Calculated properties

Task: estimate the r2SCAN ΔSCF on r2SCAN+rVV10 geometries result for an N atom (in a molecule with no bond to the surface; bonded to 2 N; accepting 2 H bonds from O) of intact adsorbed benzotriazole on α-cristobalite SiO2 (101) with silanol number α_OH = 4.9 nm⁻² (single silanols) (θ = 0.61 nm⁻²) (remark: not checked against measurements).
Answer: core-level N 1s binding-energy shift (relative to N bonded to 2 N in gaseous benzotriazole) 0.18 eV, initial-state part of the N 1s shift (relative to N bonded to 2 N in gaseous benzotriazole) 0.99 eV and final-state (screening) part of the N 1s shift (relative to N bonded to 2 N in gaseous benzotriazole) -0.81 eV